Calculated properties

DFT-r2SCAN gives Bi2In2Co2O9 [Pbam] a net moment of 0.00 μB per atom.
DFT-PBEsol predicts that Fe2MoB4 [Immm, #71] (under uniaxial strain of -1.5% in the [001] direction) has a net moment of 0.19 μB per atom.